crystal  case  method  remark  result
substrate-free HfO2 film 6 cation layers thick, cut parallel to the (001) plane of the antipolar Pbca crystal  10.0 × 5.2 × 5.0 Å cell setting, +3% equibiaxial strain, adsorbate-free  r²SCAN+rVV10  this method missed its lab check  Δd_1,2/d_bulk (cation layers counted from the surface, average of both surfaces) 3.4 %; Δd_2,3/d_bulk (cation layers counted from the surface, average of both surfaces) 1.0 %; Δd_3,4/d_bulk (cation layers counted from the surface, average of both surfaces) 0.4 %
free-standing (011) slab of polar orthorhombic (Pca21) ZrO2 with 8 cation layers  polar axis along c, under -1.5% biaxial strain, 1 OH⁻ adsorbed on the positive surface and 1 H⁺ on the negative surface per 37 Å² cell  r²SCAN+rVV10  not checked against measurements  relative change in interlayer spacing from the bulk value for cation layers 1 and 2 (layer 1 at the positive face of the polarisation) -21.7 %; relative change in interlayer spacing from the bulk value for cation layers 2 and 3 (layer 1 at the positive face of the polarisation) 10.3 %; relative change in interlayer spacing from the bulk value for cation layers 3 and 4 (layer 1 at the positive face of the polarisation) -2.9 %; relative change in interlayer spacing from the bulk value for cation layers 4 and 5 (layer 1 at the positive face of the polarisation) 2.2 %; relative change in interlayer spacing from the bulk value for cation layers 5 and 6 (layer 1 at the positive face of the polarisation) -1.9 %; relative change in interlayer spacing from the bulk value for cation layers 6 and 7 (layer 1 at the positive face of the polarisation) 4.1 %
free-standing (011) slab of polar orthorhombic (Pca21) Hf0.5Zr0.5O2 with 8 cation layers  polar axis c, Hf and Zr in alternate planes, with 1 × (O²⁻ added on the positive face and O²⁻ taken off on the negative face) per 37 Å² cell  r²SCAN+rVV10  not checked against measurements; it may have no barrier to the lower form; only metastable  relative change in interlayer spacing from the bulk value for cation layers 1 and 2 (layer 1 at the positive face of the polarisation) 4.6 %; relative change in interlayer spacing from the bulk value for cation layers 2 and 3 (layer 1 at the positive face of the polarisation) -4.9 %; relative change in interlayer spacing from the bulk value for cation layers 3 and 4 (layer 1 at the positive face of the polarisation) -4.6 %; relative change in interlayer spacing from the bulk value for cation layers 4 and 5 (layer 1 at the positive face of the polarisation) -4.2 %; relative change in interlayer spacing from the bulk value for cation layers 5 and 6 (layer 1 at the positive face of the polarisation) 1.0 %; relative change in interlayer spacing from the bulk value for cation layers 6 and 7 (layer 1 at the positive face of the polarisation) 0.5 %